First-principles data

4H-silicon carbide, Au(Si), 4H crystal, h site of the Si sublattice, uncharged defects, spin 2S = 3, n_def = 1×10²⁰ cm⁻³, mean over all directions
functional: PBEsol (partly with r2SCAN force constants) + T-matrix and Boltzmann transport
remark: the same calculation in r2SCAN missed its lab check; leaves out scattering by the defect's spin or reorientation; from a small supercell, whose images affect the defect strongly
lattice thermal conductivity κ_L at 200 K: 168 W m⁻¹ K⁻¹
lattice thermal conductivity κ_L at 400 K: 107 W m⁻¹ K⁻¹
lattice thermal conductivity κ_L at 600 K: 80.3 W m⁻¹ K⁻¹

amorphous In2O3, O atom (of a hydroxyl; neighbours In at 2.14 Å (which has 6 O), In at 2.17 Å (6 O), In at 2.20 Å (5 O); H at 1.044 Å; 1.04 Å from the defect) at interstitial H (charge +1; as a hydroxyl; nearest metals In at 2.5 Å, In at 2.6 Å, In at 2.7 Å, In at 2.7 Å and In at 2.7 Å), 1 eV broadening, energy scale calibrated to ZnO's measured peak
functional: r2SCAN with a full core hole
remark: not checked against measurements; a learned potential made the glass
O K-edge absorption cross section at the 1st of 2 peaks: 0.69 Mb
O K-edge XANES peak height (absolute cross section, 2nd of 2 peaks): 1.56 Mb